{"formula": "GaAlNP", "sg": "R3m", "xc": "PET-OMAD-S (machine-learned potential)", "elastic stiffness c44 [GPa]": 49.51, "polycrystalline Poisson's ratio ν (Hill average)": 0.287, "Vickers hardness predicted by an empirical model [GPa]": 8.668, "vL (polycrystal) [km s⁻¹]": 7.007, "aggregate shear-wave velocity VS [km s⁻¹]": 3.827, "elastic-constant Debye temperature TD [K]": 515.2}
{"formula": "WNbSSe3", "sg": "P3m1", "xc": "PBE+D3(BJ)", "unit-cell edge length a [angstrom]": 3.312, "lattice parameter c [angstrom]": 12.52, "volumetric mass density [g/cm^3]": 7.622, "average nearest-neighbor distance [angstrom]": 2.522, "shortest Nb–X distance (X in the first shell) [angstrom]": 2.573, "longest center-to-vertex distance in the Nb coordination polyhedron [angstrom]": 2.575}
{"formula": "SnAuCdLi", "sg": "F-43m", "xc": "DFT (LDA)", "DOS within ~0.2 eV of EF [states/eV per atom]": 0.240, "average Fermi velocity [10⁵ m/s]": 10.44}
{"formula": "KHF2", "sg": "I4/mcm", "case": "(110) in-plane biaxial strain of -2.4%", "xc": "DFT (LDA)", "low-frequency dielectric constant": 5.0}
{"formula": "YGaN2", "sg": "P3m1", "xc": "DFT-PBEsol", "theoretical smallest valence-to-conduction band gap at the same k-point [eV]": 1.243}
{"formula": "ZnSnBr6", "case": "sheet", "xc": "PBE+D3(BJ)", "remark": "doubtful", "CBM effective mass [m_0]": 1.72}
{"formula": "ordered Sn0.125Ge0.75Si0.125", "sg": "Cm", "case": "+3% biaxial (001) strain at constant perpendicular cell length", "xc": "LAK", "theoretical electronic band gap [eV]": 0.00}
{"formula": "VAlTe4", "sg": "I-4", "xc": "DFT-PBEsol", "volumetric mass density [g/cm^3]": 5.253, "average nearest-neighbor distance [angstrom]": 2.518, "unit-cell edge length a [angstrom]": 5.818, "lattice parameter c [angstrom]": 10.99, "Te-site bond length averaged over the 2 nearest neighbours [angstrom]": 2.566}